DFT results

Within r2SCAN+rVV10, HgLiO in C2/m is found to have an O NQCC (absolute value) of 5.34 MHz and a highest-frequency O NQR line of 1.58 MHz.
Within r²SCAN, Sc2Mg2Cu2AuZn in P-4m2 is found to have a Mg NQCC (absolute value) of 0.783 MHz, a highest-frequency Mg NQR line of 0.208 MHz, a Vzz(Zn) of -0.18 ×10²¹ V/m², a ηQ(Zn) of 0.00, a Zn NQCC (absolute value) of 0.525 MHz and a highest-frequency Zn NQR line of 0.157 MHz.
Within r²SCAN, ReNa2KCs2O6 in C2/m is found to have a K NQCC (absolute value) of 7.92 MHz, a highest-frequency K NQR line of 4.02 MHz, a Vzz(Na) of -2.79 ×10²¹ V/m², a ηQ(Na) of 0.56, a Na NQCC (absolute value) of 7.01 MHz and a highest-frequency Na NQR line of 3.68 MHz.
Within r2SCAN+rVV10, CuKRb4Sb2 in R-3m is found to have a Cu NQCC (absolute value) of 45.1 MHz, a highest-frequency Cu NQR line of 22.6 MHz, a Vzz(Sb) of 0.104 ×10²¹ V/m², a ηQ(Sb) of 0.00, a Sb NQCC (absolute value) of 1.36 MHz and a highest-frequency Sb NQR line of 0.408 MHz.
Within r2SCAN+U, MnNiO2F2 in P2/c is found to have a Mn NQCC (absolute value) of 31.8 MHz, a highest-frequency Mn NQR line of 9.53 MHz, a Vzz(O) of -10.4 ×10²¹ V/m², a ηQ(O) of 0.25, an O NQCC (absolute value) of 6.45 MHz and a highest-frequency O NQR line of 1.91 MHz.
Pt5CrSb in P4/mmm was studied in r²SCAN, where its Sb NQCC (absolute value) equals 57.0 MHz and its highest-frequency Sb NQR line equals 17.1 MHz.
CsRbAgF4 in Cmcm was studied in r²SCAN, where its Rb NQCC (absolute value) equals 3.93 MHz, its highest-frequency Rb NQR line equals 1.97 MHz, its Vzz(Ag) equals 6.67 ×10²¹ V/m² and its ηQ(Ag) equals 0.00.
Within r²SCAN, Sn4PdRh3La2 in P-4m2 is found to have a Pd NQCC (absolute value) of 87.5 MHz and a highest-frequency Pd NQR line of 26.3 MHz.
FeMnCr in P-3m1 was studied in r²SCAN, where its Mn NQCC (absolute value) equals 10.1 MHz, its highest-frequency Mn NQR line equals 3.04 MHz, its Vzz(Fe) equals 2.69 ×10²¹ V/m² and its ηQ(Fe) equals 0.00.
PdNbZrHf in P4mm was studied in r²SCAN, where its Zr NQCC (absolute value) equals 9.76 MHz, its highest-frequency Zr NQR line equals 2.93 MHz, its Vzz(Nb) equals 9.94 ×10²¹ V/m², its ηQ(Nb) equals 0.00, its Nb NQCC (absolute value) equals 76.9 MHz and its highest-frequency Nb NQR line equals 12.8 MHz.
ordered Ba0.5Sr0.5As3 in Cm was studied in r2SCAN+rVV10, where its Sr NQCC (absolute value) equals 18.1 MHz and its highest-frequency Sr NQR line equals 2.88 MHz.
CdSrRb2I6 in R-3 was studied in r2SCAN+rVV10, where its I NQCC (absolute value) equals 409 MHz and its highest-frequency I NQR line equals 123 MHz.